{"formula": "Th2IrAs2", "sg": "P6_3/mmc", "xc": "DFT (r2SCAN)", "wavelength at the reflectance minimum [nm]": 480, "reflectivity at the dip [%]": 35}
{"formula": "ScVP", "sg": "P4/nmm", "xc": "DFT (r2SCAN)", "wavelength at the reflectance minimum [nm]": 480, "reflectivity at the dip [%]": 43}
{"formula": "MgNi2P2", "sg": "I4/mmm", "xc": "DFT (r2SCAN)", "wavelength at the reflectance minimum [nm]": 560, "reflectivity at the dip [%]": 38}
{"formula": "HfPdCu", "sg": "P4/nmm", "xc": "DFT (r2SCAN)", "wavelength at the reflectance minimum [nm]": 740, "reflectivity at the dip [%]": 41}
{"formula": "Y2Au4ZnGa3", "sg": "P-4m2", "xc": "DFT (r2SCAN)", "wavelength at the reflectance minimum [nm]": 400, "reflectivity at the dip [%]": 40}
{"formula": "YMgNiCu", "sg": "F-43m", "xc": "DFT (r2SCAN)", "wavelength at the reflectance minimum [nm]": 410, "reflectivity at the dip [%]": 29}
{"formula": "Ti3Ni4Ga", "sg": "P4/mmm", "xc": "DFT (r2SCAN)", "wavelength at the reflectance minimum [nm]": 730, "reflectivity at the dip [%]": 41}
{"formula": "V2WMo5", "sg": "I4/mmm", "xc": "DFT (r2SCAN)", "wavelength at the reflectance minimum [nm]": 390, "reflectivity at the dip [%]": 53}
{"formula": "La5Au4In", "sg": "P4/mmm", "xc": "DFT (r2SCAN)", "wavelength at the reflectance minimum [nm]": 690, "reflectivity at the dip [%]": 58}
{"formula": "Y3NiIr2Al3", "sg": "P-62m", "xc": "DFT (r2SCAN)", "wavelength at the reflectance minimum [nm]": 500, "reflectivity at the dip [%]": 53}
{"formula": "La2LuSi2", "sg": "P4/mbm", "xc": "DFT (r2SCAN)", "wavelength at the reflectance minimum [nm]": 670, "reflectivity at the dip [%]": 46}
{"formula": "YNiSb", "sg": "P6_3/mmc", "xc": "DFT (r2SCAN)", "wavelength at the reflectance minimum [nm]": 410, "reflectivity at the dip [%]": 31}